Calculated properties

Crystal & Case & Theory & Remark & Result \\
\hline
Si-Si bond of SiH(OH)-Si on an edge of an H-terminated ten-atom silicon cluster (a (100) surface model), oxidized by H$_2$O$_2$ in the presence of F⁻ in water & stepwise oxidation mechanism, with 3 additional explicit waters, etchant as a preformed complex at 1 M & ωB97M-V/C-PCM//B3LYP-D4 & this method missed its lab check & Gibbs free energy of the reactant complex relative to the separated reactants at 25 °C 13.2 kJ/mol; G$_{rel}$ of the 1st TS (Si–O formation with 2-fold H transfer, 25 °C, separated reactants as reference) 58.8 kJ/mol; Gibbs free energy of the intermediate (adduct) relative to the separated reactants at 25 °C 46.1 kJ/mol; Gibbs free energy of TS2 (Si–O bond formation, Si–Si and O–O bond cleavage, 2 H transfers) relative to the separated reactants at 25 °C 50.5 kJ/mol; G$_{rel}$ of the product complex (25 °C, reference: infinitely separated reactants) -488.4 kJ/mol \\
aqueous cleavage of the Si-C bond of SiH-CH2 at a corner of the cage Si4(CH2)6, whose other corners bear H (a cluster model of SiC) by F⁻ & 1 M etchant, 3 more waters treated explicitly, associative channel & r²SCAN-D4/SMD//B3LYP-D4 & this method missed its lab check & Gibbs free energy of the reactant complex relative to the separated reactants at 25 °C 33.5 kJ/mol; free energy of the Si–F bond-forming transition state TS1 relative to the isolated reactants at 25 °C 130.7 kJ/mol; Gibbs free energy of the intermediate (adduct) relative to the separated reactants at 25 °C 119.6 kJ/mol; G$_{rel}$ of the product complex (25 °C, reference: infinitely separated reactants) 13.8 kJ/mol \\
the aqueous cleavage of the Si-O bond of SiF3-OSi(OH)3 (a cluster model of SiO2) by water & 4 further explicit waters, in pure water, associative path & r²SCAN-D4/SMD//B3LYP-D4 & this method missed its lab check & Gibbs free energy of the reactant complex relative to the separated reactants at 25 °C 3.7 kJ/mol; free energy of intermediate 1 (adduct) at 25 °C with respect to the separated reactants -1.6 kJ/mol; G$_{rel}$ of the 2nd TS (H transfer, 25 °C, reference: reactants at infinite separation) -4.3 kJ/mol; G(INT2, adduct) − G(separated reactants) at 25 °C -8.6 kJ/mol; G(TS3, H transfer) − G(isolated reactants) at 25 °C 14.2 kJ/mol; ΔG(separated reactants → adduct IM3) at 25 °C 11.9 kJ/mol \\
hydrolysis of the Si–N bond in the silicon nitride cluster model Si(OH)$_3$-NHSi(NH$_2$)$_3$ by water in aqueous solution & in neat water with 3 additional explicit waters, associative route & PBE0-D3(BJ)/SMD//B3LYP-D4 & this method missed its lab check & Gibbs free energy of the reactant complex relative to the separated reactants at 25 °C -4.0 kJ/mol; G(TS1) − G(separated reactants) for Si–O bond formation with H transfer at 25 °C 61.9 kJ/mol; free energy of intermediate 1 (adduct) at 25 °C with respect to the separated reactants 41.4 kJ/mol; G$_{rel}$ of the 2nd TS (H transfer, 25 °C, reference: reactants at infinite separation) 70.8 kJ/mol; G(INT2, adduct) − G(separated reactants) at 25 °C 21.4 kJ/mol; relative Gibbs energy of TS3 (Si-N scission, 25 °C, separated reactants = 0) 23.8 kJ/mol \\
aqueous Si(OSiH$_3$)$_3$-NHSiH$_3$ + H$_3$PO$_4$ + H$_3$O⁺ reaction (Si–N cleavage, silicon oxynitride cluster model) & 3 extra explicit H2O, [preassociated etchant] = 1 M, associative mechanism & ωB97M-V/SMD//B3LYP-D4 & this method missed its lab check & Gibbs free energy of the reactant complex relative to the separated reactants at 25 °C 33.6 kJ/mol; free energy of the Si–O bond-forming transition state TS1 relative to the isolated reactants at 25 °C 37.7 kJ/mol; Gibbs free energy of the intermediate (adduct) relative to the separated reactants at 25 °C 12.8 kJ/mol; Gibbs free energy change ΔG on going from the separated reactants to the second TS (Si–N scission) at 25 °C 24.9 kJ/mol; G$_{rel}$ of the product complex (25 °C, reference: infinitely separated reactants) -35.8 kJ/mol \\
aqueous Si-O scission with H$_3$PO$_4$ as the etching species (Si(OH)$_2$F-OSiH$_3$ cluster for SiO$_2$) & 1 M etchant, no further explicit water, associative path & LC-ωPBE-D3(BJ)/SMD//B3LYP-D4 & this method missed its lab check & Gibbs free energy of the reactant complex relative to the separated reactants at 25 °C 12.3 kJ/mol; free energy of the Si–O bond-forming transition state TS1 relative to the isolated reactants at 25 °C 38.4 kJ/mol; free energy of intermediate 1 (adduct) at 25 °C with respect to the separated reactants 30.5 kJ/mol; G$_{rel}$ of the 2nd TS (H transfer, 25 °C, reference: reactants at infinite separation) 55.7 kJ/mol; G(INT2, adduct) − G(separated reactants) at 25 °C 53.3 kJ/mol; relative Gibbs energy of TS3 (Si-O scission, 25 °C, separated reactants = 0) 55.4 kJ/mol \\
W–O bond cleavage in WO$_2$(OH)-OWO$_2$OH (a cluster model of WO$_3$) by H$_2$PO$_4$⁻ in aqueous solution & 3 extra explicit H2O, [etchant] = 1 M, incoming ligand coordinates to the metal first & r²SCAN-D4/SMD//B3LYP-D4 & this method missed its lab check; includes the metal's uptake of water; the metal may hold too few waters; forms with a further bridge, which can be much lower, were left out & Gibbs free energy of the reactant complex relative to the separated reactants at 25 °C -67.4 kJ/mol; free energy of the W–O bond-forming transition state TS1 relative to the isolated reactants at 25 °C -55.8 kJ/mol; free-energy difference at 25 °C (first intermediate, with the bond intact and a non-water entering group attached to the metal, minus separated reactants) -81.5 kJ/mol; Gibbs free energy of TS2 (W–O bond formation) relative to the separated reactants at 25 °C -59.8 kJ/mol; G$_{rel}$ of intermediate 2 after coordination of a new non-water ligand to the metal and before bond cleavage (25 °C, reference: separated reactants) -76.2 kJ/mol; relative Gibbs energy of TS3 (W-O scission, 25 °C, separated reactants = 0) -36.7 kJ/mol \\
the aqueous cleavage of the Si-O bond of Si((CH2)3NH2)(OH)2-OSiH3 (a cluster model of a low-k film or a silane's monolayer) by water (helped by H3PO4) & 3 further explicit waters, etchant at 1 mol/L, associative path & ωB97M-V/C-PCM//B3LYP-D4 & this method missed its lab check & Gibbs free energy of the reactant complex relative to the separated reactants at 25 °C -26.7 kJ/mol; Gibbs free energy of the intermediate (adduct) relative to the separated reactants at 25 °C 37.6 kJ/mol; G(TS2) − G(separated reactants) for Si–O bond breaking with H transfer at 25 °C 41.9 kJ/mol; G$_{rel}$ of the product complex (25 °C, reference: infinitely separated reactants) -10.2 kJ/mol \\
wet-etch step in which aqueous F⁻ breaks the Ti-O bond of the TiO$_2$ cluster model TiF$_3$-OTi(OH)$_3$ & 3 extra explicit H2O, [etchant] = 1 M, incoming ligand coordinates to the metal first & PBE0-D3(BJ)/SMD//B3LYP-D4 & this method missed its lab check; includes the metal's uptake of water; the metal may hold too few waters; forms with a further bridge, which can be much lower, were left out & Gibbs free energy of the reactant complex relative to the separated reactants at 25 °C -24.4 kJ/mol; G(TS1) − G(separated reactants) for Ti–F bond formation with H transfer at 25 °C -2.3 kJ/mol; free-energy difference at 25 °C (first intermediate, with the bond intact and a non-water entering group attached to the metal, minus separated reactants) -47.7 kJ/mol \\
the aqueous cleavage of the Si-H bond of Si(SiH3)3-H (a cluster model of silicon) by HF & no further explicit waters, etchant at 1 mol/L, direct path with no adduct & PBE0-D3(BJ)/SMD//B3LYP-D4 & this method missed its lab check & Gibbs free energy of the reactant complex relative to the separated reactants at 25 °C 14.9 kJ/mol; free energy barrier measured from the isolated reactants at 25 °C for forming Si–F and breaking Si–H with H transfer 174.8 kJ/mol; G$_{rel}$ of the product complex (25 °C, reference: infinitely separated reactants) -46.5 kJ/mol \\
aqueous Ga-As scission with HF as the etching species (Ga(OH)$_2$(H$_2$O)-AsH$_2$ cluster for GaAs) & 4 extra explicit H2O, [etchant] = 1 M, incoming ligand coordinates to the metal first & r²SCAN-D4/SMD//B3LYP-D4 & this method missed its lab check; includes the metal's uptake of water; the metal may hold too few waters & Gibbs free energy of the reactant complex relative to the separated reactants at 25 °C -18.2 kJ/mol; free energy of the Ga–F bond-forming transition state TS1 relative to the isolated reactants at 25 °C 12.8 kJ/mol; free-energy difference at 25 °C (first intermediate, with the bond intact and a non-water entering group attached to the metal, minus separated reactants) -38.8 kJ/mol; G$_{rel}$ of the 2nd TS (H transfer, 25 °C, reference: reactants at infinite separation) 30.9 kJ/mol; G$_{rel}$ of intermediate 2 after coordination of a new non-water ligand to the metal and before bond cleavage (25 °C, reference: separated reactants) -6.7 kJ/mol; G$_{rel}$ of the product complex (25 °C, reference: infinitely separated reactants) -19.6 kJ/mol \\
aqueous cleavage of the Ti-N bond of Ti(NH2)3-NHTi(NH2)3 (a cluster model of a nitrogen-rich nitride of Ti) by HO2⁻ (keeping its O-O bond) & 3 extra explicit H2O, [etchant] = 1 M, incoming ligand coordinates to the metal first & r²SCAN-D4/SMD//B3LYP-D4 & this method missed its lab check; includes the metal's uptake of water; the metal may hold too few waters; forms with a further bridge, which can be much lower, were left out & Gibbs free energy of the reactant complex relative to the separated reactants at 25 °C -294.7 kJ/mol; G(TS1) − G(separated reactants) for Ti–O bond formation with H transfer at 25 °C -299.9 kJ/mol; free-energy difference at 25 °C (first intermediate, with the bond intact and a non-water entering group attached to the metal, minus separated reactants) -304.8 kJ/mol; G$_{rel}$ of intermediate 2 after coordination of a new non-water ligand to the metal and before bond cleavage (25 °C, reference: separated reactants) -339.9 kJ/mol; G(TS3, H transfer) − G(isolated reactants) at 25 °C -339.9 kJ/mol; free energy of intermediate 3 with respect to the isolated reactants at 25 °C (bond not yet cleaved, metal bearing a new group other than water) -356.1 kJ/mol \\